First-principles data

Task: estimate the r2SCAN, against HSE06's band edges result for ruthenium at an interstitial site in Ca$_{2}$O$_{3}$Sr in #164.
Answer: donor ionization energy ΔE$_{D}$ from the conduction band edge 1.92 eV, acceptor level above the VBM 3.88 eV and deepest defect transition level, from the nearer of the VBM and CBM 2.45 eV

Q: What does r2SCAN, against HSE06's band edges give for a tin substitutional on antimony in MgS$_{4}$Sb$_{2}$ in #62?
A: The donor ionization energy ΔE$_{D}$ from the conduction band edge is 1.27 eV, the acceptor level above the VBM is 0.70 eV, the deepest defect transition level, from the nearer of the VBM and CBM is 0.70 eV and the classical capture barrier is 0.35 eV.

Q: What does r2SCAN, against HSE06's band edges give for fluorine at an interstitial site in beryllium silicon nitride in #92?
A: The donor ionization energy ΔE$_{D}$ from the conduction band edge is 5.55 eV, the deepest defect transition level, from the nearer of the VBM and CBM is 1.75 eV and the acceptor level above the VBM is 1.75 eV.

Q: What does r2SCAN, against HSE06's band edges give for interstitial H in LiZnAlAs2 in P-4m2?
A: The donor ionization energy ΔE$_{D}$ from the conduction band edge is 0.81 eV, the acceptor level above the VBM is 0.78 eV, the deepest defect transition level, from the nearer of the VBM and CBM is 0.78 eV and the formation energy of H_i⁺ at the VBM is 1.03 eV.

Task: estimate the r2SCAN, against HSE06's band edges result for a nickel substitutional on copper in CsCu$_{2}$KSTe in #59.
Answer: donor ionization energy ΔE$_{D}$ from the conduction band edge 2.08 eV, acceptor level above the VBM 1.82 eV, deepest defect transition level, from the nearer of the VBM and CBM 0.65 eV, acceptor-related emission peak energy 1.52 eV and classical capture barrier 1.94 eV

Task: estimate the r2SCAN, against HSE06's band edges result for hydrogen at an interstitial site in lithium orthovanadate in #31.
Answer: donor ionization energy ΔE$_{D}$ from the conduction band edge 1.65 eV, acceptor level above the VBM 5.06 eV, deepest defect transition level, from the nearer of the VBM and CBM 1.65 eV and formation energy of H_i⁺ at the VBM relative to H$_{2}$ gas -2.02 eV

Task: estimate the r2SCAN, against HSE06's band edges result for sodium at an interstitial site in Al$_{6}$MgO$_{10}$ in #8.
Answer: donor ionization energy ΔE$_{D}$ from the conduction band edge 1.66 eV and deepest defect transition level, from the nearer of the VBM and CBM 1.66 eV

Task: estimate the r2SCAN+rVV10, against HSE06's band edges result for hydrogen at an interstitial site in Be$_{2}$CuGaHgTe$_{5}$ in #20.
Answer: donor ionization energy ΔE$_{D}$ from the conduction band edge 1.05 eV, acceptor level above the VBM 0.39 eV, deepest defect transition level, from the nearer of the VBM and CBM 0.39 eV and formation energy of H_i⁺ at the VBM 1.37 eV

Task: estimate the r2SCAN+rVV10, against HSE06's band edges result for an antimony substitutional on tellurium in AcKTe$_{2}$ in #166.
Answer: donor ionization energy ΔE$_{D}$ from the conduction band edge 2.33 eV, dopant acceptor level above the VBM 1.11 eV and deepest defect transition level, from the nearer of the VBM and CBM 1.11 eV

Task: estimate the r2SCAN+rVV10, against HSE06's band edges result for interstitial H in luzonite Ga3AlAs4 in P-43m.
Answer: donor ionization energy ΔE$_{D}$ from the conduction band edge 0.91 eV, acceptor level above the VBM 0.83 eV, deepest defect transition level, from the nearer of the VBM and CBM 0.83 eV and formation energy of H_i⁺ at the VBM 1.37 eV

Q: What does r2SCAN, against HSE06's band edges give for a nitrogen substitutional on oxygen in La$_{2}$O$_{7}$Pd$_{2}$ in #227?
A: The donor ionization energy ΔE$_{D}$ from the conduction band edge is 1.08 eV and the deepest defect transition level, from the nearer of the VBM and CBM is 0.96 eV.

Q: What does r2SCAN, against HSE06's band edges give for an oxygen vacancy defect in LuO$_{3}$Y in #148?
A: The donor ionization energy ΔE$_{D}$ from the conduction band edge is 1.76 eV, the acceptor level above the VBM is 5.67 eV and the deepest defect transition level, from the nearer of the VBM and CBM is 2.96 eV.

Q: What does r2SCAN+rVV10, against HSE06's band edges give for hydrogen at an interstitial site in chalcopyrite silver gallium telluride?
A: The donor ionization energy ΔE$_{D}$ from the conduction band edge is 0.60 eV, the acceptor level above the VBM is 0.65 eV, the deepest defect transition level, from the nearer of the VBM and CBM is 0.60 eV and the formation energy of H_i⁺ at the VBM is 1.28 eV.

Q: What does r2SCAN, against HSE06's band edges give for a boron substitutional on silicon in CdN$_{2}$Si in #33?
A: The donor ionization energy ΔE$_{D}$ from the conduction band edge is 2.25 eV, the acceptor level above the VBM is 0.85 eV and the deepest defect transition level, from the nearer of the VBM and CBM is 0.85 eV.

Task: estimate the r2SCAN, against HSE06's band edges result for hydrogen at an interstitial site in B$_{12}$C$_{2}$LiNa in #74.
Answer: donor ionization energy ΔE$_{D}$ from the conduction band edge 1.81 eV, acceptor level above the VBM 2.33 eV, deepest defect transition level, from the nearer of the VBM and CBM 1.02 eV and formation energy of H_i⁺ at the VBM relative to H$_{2}$ gas -0.07 eV

Q: What does r2SCAN, against HSE06's band edges give for hydrogen at an interstitial site in InK$_{2}$NaSb$_{2}$ in #72?
A: The donor ionization energy ΔE$_{D}$ from the conduction band edge is 0.33 eV, the acceptor level above the VBM is 0.83 eV, the deepest defect transition level, from the nearer of the VBM and CBM is 0.33 eV and the formation energy of H_i⁺ at the VBM is 0.81 eV.